First-principles data

crystal  case  method  remark  log10 of the uptake rate on Mo covered with O relative to that on SiO2, 150 °C  log10 of the uptake rate on Mo covered with O relative to that on SiO2, 250 °C  log10 of the uptake rate on Mo covered with O relative to that on SiO2, 350 °C
Mo(110), with half a layer of O in threefold hollows (2×1) versus amorphous SiO2 with 4.1 OH per nm²  initial uptake of tetrakis(ethylmethylamido)hafnium with no inhibitor, precursor at 10 Pa  transition-state theory on rev-vdW-DF2//r2SCAN+rVV10 (no better than guessing on published processes)  this method missed its lab check on sticking probabilities; first steps on ideal surfaces, not a film's selectivity; one patch of a glass that a learned potential made; the slab has a lower form; this approach missed its lab check on selectivity; uptake on O-covered Mo may be too high; uptake on SiO2 may be too high  0.0  0.0  0.0